First-principles data

TaV$_{5}$Mo$_{6}$ [No. 71]; r2SCAN; plasma frequency 7.17 eV; rms Fermi velocity 6.94 ×10⁵ m/s; resistivity times mean free path 7.01 ×10⁻¹⁶ Ω m²; lowest plasma frequency 6.61 eV; highest plasma frequency 7.69 eV; resistivity times mean free path along best axis 6.18 ×10⁻¹⁶ Ω m²
InAl2P3 [Cc]; r2SCAN; elastic constant (C11) 152 GPa; elastic constant (C12) 52.9 GPa; elastic constant (C13) 43.2 GPa; elastic constant (C22) 152 GPa; elastic constant (C23) 43.3 GPa; elastic constant (C33) 161 GPa
Fe5Ir3 [Cmmm]; r2SCAN; sizes of spin moments (with spin-orbit coupling, Ir) 0.94 μB; net spin moment (with spin-orbit coupling) 18.51 μB per formula unit
Ra$_{2}$TaMoO$_{6}$ [No. 225]; r2SCAN+U; formation energy -3.01 eV/atom
CrIrF$_{6}$ [No. 148]; r2SCAN+U; formation energy -2.29 eV/atom
Bi$_{5}$Fe$_{2}$O$_{12}$ [No. 12]; r2SCAN+U shifted to the HSE06 gap; theoretical onset above band gap 0.08 eV; onset of direct absorption at 10 per μm 0.81 eV; direct absorption at 589 nm 9.4 per μm; efficiency of an ideal solar cell 0.5 μm thick by direct absorption 19.4 %
BaGaON [No. 29]; r2SCAN; theoretical least direct gap 2.27 eV
La$_{2}$MgCo$_{2}$ [No. 65]; r2SCAN; shear modulus 20.8 GPa; Young's modulus 53.9 GPa; Poisson ratio 0.29; density 5.65 g/cm³; hydrostatic bulk modulus 41.9 GPa; universal anisotropy index 0.62